Calculated properties

At the HSE06 level, the As$_{Te}$ defect in Rb$_{2}$ZnTe$_{2}$ in Ibam (1 in 12) shows a substitutional energy of 1.98 eV.
According to PET-OMat-S (machine-learned potential), the (001) surface of Cu4MnTe4 in I-42m (17.7 Å film) has a surface energy γ of 0.46 J/m^2.